formula  theory  remark  adsorption energy E_ads (negative = bound) [eV]  formation energy ΔE_f with respect to solid nickel and gaseous CH₄, H₂O and H₂ [eV]
Ni(CO)₄ on Ni-terminated δ-Ni₂Si(100), axes b < a < c  r2SCAN+rVV10//rev-vdW-DF2  the same calculation in rev-vdW-DF2 missed its lab check; some starts fell apart, so it may be short-lived  -2.21  7.11